At the HSE level, Mg3ZnSe4 (P-43m) shows a theoretical band gap of 3.17 eV.
At the HSE level, Cs12Ir3VF28 (Immm) shows a theoretical band gap of 2.18 eV.
At the r²SCAN level, HfNi2Si (P63/mmc) shows a theoretical band gap of 0.00 eV.
According to HSE, CuK2Cl3 (Pnma) has a theoretical band gap of 3.96 eV.
At the HSE level, ZnKP (P63/mmc) shows a theoretical band gap of 1.68 eV.
According to QSGW, GaZn3AgS5 (P1) has a theoretical band gap of 3.68 eV.
At the r²SCAN level, Mg6SrSi2 (C2/m) shows a theoretical band gap of 0.00 eV.
According to r²SCAN, Gd2PdGe2 (C2/m) has a theoretical band gap of 0.00 eV.